{"formula": "C diffusion along the coincidence interface of Ir(111) with bcc Ta(110)", "case": "CSL-type match of 6:5 surface cells, in-plane rotation 19.5°, Ta strain 0.8% and -1.3%", "xc": "RPBE", "remark": "the same calculation in r2SCAN missed its lab check; an idealized interface; the defect probably lies lower away from the interface; a lower state lies just beyond the searched zone", "energy of the interstitial C above the most stable state of C there [eV]": 0.00}